Simulation summary

Compound; Symmetry; Case; Theory; Remark; Result
NiAs-type TiSe; -; Ti-site Cr, 1 in 18; DFT (PBEsol); -; substitution energy E_sub 2.27 eV
Nb3VO10; P1; -; hybrid DFT (HSE06); doubtful: the cell and its end members may not have kept one structure; mixing energy relative to Nb2O5 and V2O5 in the C2/m structure 25.44 meV/atom
(010)-oriented AuPdMg3 surface; Cmcm; 7.9 Å film; hybrid DFT (HSE06); -; calculated band-gap energy 0.00 eV
Hf4S3Se3Te2; P3m1; -; rev-vdW-DF2; -; average DOS within approximately ±0.4 eV of the Fermi level 0.236 states/eV per atom
Zn4NiRh3; P4/mmm; Ni-site Mn, 1 in 4; DFT (r2SCAN); -; substitution energy E_sub 0.07 eV
Y2CuGa; Fm-3m; -; DFT (PBEsol); -; "elastic tensor component C44 43.21 GPa; Poisson's ratio (Hill) 0.291; longitudinal sound speed in the polycrystalline material 4.514 km/s; vt (polycrystal) 2.449 km/s; Debye temperature from elastic constants 293.6 K"
(11-20)-oriented ZnCaPH surface; P63mc; 4.0 Å film; HISS; doubtful: it includes the strain energy of another functional's geometry; surface formation energy 0.71 J/m2
In3Sc2YTe6; C2/m; Te-site I (site 1 of 2), 1 in 18; SG4; -; substitution energy E_sub 0.23 eV